Calculated properties

Calculations on AuSn3Ag12 (space group Fmm2, No. 42) with N12 (remark: doubtful: it includes the strain energy of another functional's geometry) yield a formation energy of -0.08 eV per atom.

Calculations on ordered Ta0.8Nb0.2Mo (space group P4/mmm, No. 123) with DFT-HSE06 (remark: doubtful: it includes the strain energy of another functional's geometry) yield a formation energy of -0.20 eV per atom.

Calculations on Ni2LaS4 (space group I4_1/a, No. 88) with vdW-DF (remark: doubtful: it includes the strain energy of another functional's geometry) yield a formation energy of -1.02 eV per atom.

With HSE06+D3(BJ), we obtain for C2N2O3 (space group Pnma, No. 62) a formation energy of 0.57 eV per atom.

Calculations on SnZrHf2Se8 (space group C2/m, No. 12) with r2SCAN+rVV10 yield a formation energy of -1.23 eV per atom.

With MS-PBEl, we obtain for Mo2GaSi (space group P63/mmc) (remark: doubtful: it includes the strain energy of another functional's geometry) a formation energy of 0.15 eV per atom.

With DFT-HSE06, we obtain for Sn3Pd2RuMg3 (space group P-62m, No. 189) (remark: doubtful: it includes the strain energy of another functional's geometry) a formation energy of -0.53 eV per atom.

Calculations on GaCoV2 (space group Immm, No. 71) with RPA@r2SCAN yield a formation energy of -0.22 eV per atom.

With DFT (LDA), we obtain for Al2ZnCu3 (space group Imma, No. 74) (remark: doubtful: it includes the strain energy of another functional's geometry) a formation energy of -0.17 eV per atom.

With DFT-HSE06, we obtain for Zn2Ba2PAsO (space group Cm, No. 8) a formation energy of -1.33 eV per atom.

Calculations on Al7NiPt2Ru4 (space group C2/m, No. 12) with DFT-r2SCAN (remark: doubtful: it includes the strain energy of another functional's geometry) yield a formation energy of -0.92 eV per atom.

Calculations on Zr2PdNiSi4 (space group Pm) with DFT (LDA) (remark: doubtful: it includes the strain energy of another functional's geometry) yield a formation energy of -0.52 eV per atom.

Calculations on Ir3TaO8 (space group R-3, No. 148) with DFT-r2SCAN yield a formation energy of -1.40 eV per atom.

As measured, NaHSe (II, R-3m) has a formation enthalpy of -27.8 kcal/mol. Calculations on NaHSe (space group Ama2) with r2SCAN+D3(BJ) (remark: doubtful: it relaxed to a cell whose proportions differ from the given one's by over 8%) yield a formation energy of -0.71 eV per atom.

With DFT-r2SCAN, we obtain for ordered SnS0.75Te0.25 (space group C2/m, No. 12) a formation energy of -0.34 eV per atom.

Calculations on NbGe7C8 (space group P3m1, No. 156) with DFT (LDA) yield a formation energy of 0.40 eV per atom.

Calculations on Sn2Cu4LuLa3 (space group Amm2, No. 38) with PET-OMat-S (machine-learned potential) yield a formation energy of -0.43 eV per atom.

With PET-OMAD-S (machine-learned potential), we obtain for Ti7Ir (space group Fm-3m, No. 225) a formation energy of -0.14 eV per atom.

Calculations on Al4NAs3 (space group Pmm2, No. 25) with DFT-HSE06 (remark: doubtful: it includes the strain energy of another functional's geometry) yield a formation energy of -0.64 eV per atom.

Calculations on ScZrP2 (space group Fd-3m) with MS-B86bl (remark: doubtful: it includes the strain energy of another functional's geometry) yield a formation energy of -1.48 eV per atom.

With DFT-r2SCAN, we obtain for Ta3Hf2Cr3C8 (space group P2/m, No. 10) (remark: doubtful: it includes the strain energy of another functional's geometry) a formation energy of -0.52 eV per atom.

With DFT-PBEsol, we obtain for V2Zr2Si3 (space group C2/m, No. 12) a formation energy of -0.58 eV per atom.

With DFT-PBEsol, we obtain for Rh2LaP (space group Cmmm, No. 65) a formation energy of -1.05 eV per atom.

Calculations on MnTl2F6 (space group P-3m1, No. 164) with DFT-PBEsol yield a formation energy of -2.18 eV per atom.